1. Sr₄Ti₃O₁₀ in the Ruddlesden-Popper structure with 1 substitutional Pb on the Sr sublattice per 2-formula-unit cell, relaxed to zero stress, space group P1, axes of the undistorted Ruddlesden-Popper cell, a ≤ b: DFT (LDA) (remark: not checked against measurements; includes local shifts around the defects) average a-axis polar displacement of titanium atoms 0.001 Å, average b-axis polar displacement of titanium atoms 0.021 Å, mean Ti polar displacement along the c axis 0.010 Å